Computed values

HfGeO$_4$ (P4/nbm, tetragonal) was studied in r2SCAN meta-GGA, where its density equals 8.624 g/cm³, its mean distance to the nearest neighbour equals 1.853 Å, its lattice constant a equals 5.088 Å, its lattice constant c equals 4.688 Å and its mean distance from the Hf site to its 6 nearest neighbours equals 2.186 Å.
KMgScH$_6$ (P$\bar{6}$m2, hexagonal) was studied in r2SCAN meta-GGA, where its density equals 2.071 g/cm³, its mean distance to the nearest neighbour equals 2.107 Å, its lattice constant a equals 5.795 Å, its lattice constant c equals 3.154 Å and its mean distance from the Sc site to its 6 nearest neighbours equals 2.006 Å.
Within DFT (PBEsol), SnAl$_2$HfO$_6$ (R3, rhombohedral) is found to have an energy of formation of -2.74 eV per atom.
Within DFT (PBEsol), FeRbCl3 (P63/mmc) (+1% (0001) biaxial strain) is found to have a volume of 24.6 Å³ per atom.